[PBEsol] La1 O8 Sc1 Ta2 in Cm: lattice constant a = 14.95 Å, lattice constant b = 3.889 Å, lattice constant c = 5.494 Å, density = 7.022 g/cm³, mean distance to the nearest neighbour = 1.976 Å, β of the conventional cell = 94.10 °
[PBE] Al1 Ga1 P2 in P-4m2, SL with (m, n) = (2, 2): shear modulus (Hill average) = 49.17 GPa, Young's modulus (Hill average) = 122.4 GPa, Poisson's ratio (Hill average) = 0.244, Vickers hardness (empirical estimate) = 7.425 GPa, longitudinal speed of sound in a polycrystal = 6.785 km/s, transverse speed of sound in a polycrystal = 3.946 km/s
[PBE+D3] As4 In6 N1 P1 in Pmm2, SL with (m, n) = (1, 1): energy of formation = -0.14 eV/atom
[PBE+D3(BJ)] Al2 Ge1 I2 Pb1, 2D form, parallel bilayer, I-on-Pb stacking: density of states within about 0.2 eV of the Fermi level = 0.344 states/eV per atom, binding energy of the two layers = 0.270 J/m²
[PET-OMAD-S (machine-learned potential)] Au3 Cu1 Sb2 Sn2 in P2/m, SL with (m, n) = (1, 1): elastic Debye temperature = 175.6 K
[PBE] Cd1 I2, 2D form, bilayer, 0° twist, I over deeper-lying I: ionization energy = 6.25 eV
[PET-MAD-S 1.6 (machine-learned potential)] Hf1 Mo1 Si4 Ti1 W1 in Pmm2, SL with (m, n) = (1, 1): bulk modulus = 153 GPa
[PBEsol] Li2TaNbN2Cl2 in P-6m2, 3 + 3 superlattice: energy of formation = -0.96 eV/atom
[r2SCAN+rVV10] Ag4 Al1 Mg1 Sc2 in P4/mmm, SL with (m, n) = (1, 1): density of states within about 0.4 eV of the Fermi level = 0.472 states/eV per atom
[PET-OMat-S (machine-learned potential)] N3 Nb1 Ta2 in P-62m: energy of formation = -1.18 eV/atom
[LDA+U] LaGdGe2Sn2 in I-4m2, 1 + 1 superlattice (remark: doubtful): density of states within about 0.4 eV of the Fermi level = 0.463 states/eV per atom, spin polarisation near the Fermi level = -1.43 %
[rSCAN] EuSrAu2As2 in P-3m1 (remark: doubtful: it includes the strain energy of another functional's geometry): energy of formation = -1.04 eV/atom